According to DFT-r2SCAN, CuCsPTeSe$_{2}$ in P2$_{1}$/c has a K$_{0}$ of 14 GPa.
According to DFT-r2SCAN, Pd$_{6}$PH$_{3}$ in P4mm has a K$_{0}$ of 169 GPa.
According to DFT-r2SCAN, WOs2Al3Ge2 in P4/mmm has a K$_{0}$ of 212 GPa.
According to DFT-PBEsol, TaCaN$_{2}$ in R-3m has a K$_{0}$ of 215 GPa.
At the r2SCAN+D4 level, GeS in C2/m shows a K$_{0}$ of 27 GPa. Measurements on GeS (alpha-SnS type, Pnma) find a bulk modulus of 40.7 GPa.
According to DFT-r2SCAN, TcReB$_{4}$ in Pmma has a K$_{0}$ of 338 GPa.
At the r2SCAN+U level, NbTi$_{2}$FeO$_{8}$ in C2/m shows a K$_{0}$ of 221 GPa.
At the r2SCAN+rVV10 level, TaCsI$_{6}$ in C2/c shows a K$_{0}$ of 14 GPa.